Computed values

| Formula | Space group | System | Functional | Mean atomic volume [Å³ per atom] |
|---|---|---|---|---|
| Hf₃Si₃N₈ | #44 | - | PET-MAD-S 1.6 (machine-learned potential) | 11.1 |
| Mg₄GeSiO₈ | #156 | -0.8% uniaxial deformation along [0001] | rigid-ion Morse (force field) | 11.1 |
| InGa₂P₂Sb | #156 | - | PBE | 25.7 |
| Li₄SrP₂ | #166 | - | MACE-MPA-0 (machine-learned potential) | 17.9 |
| Ga2NSb | R3m | - | SevenNet-0 (machine-learned potential) | 18.9 |
| TaCu | C2/m | -0.5% uniaxial strain along [100] | PET-OMat-S (machine-learned potential) | 15.4 |
| FeNiB₂ | #31 | (001) in-plane biaxial strain of +2% | SevenNet-0 (machine-learned potential) | 8.2 |
| TaNiP | #62 | - | PBE | 13.0 |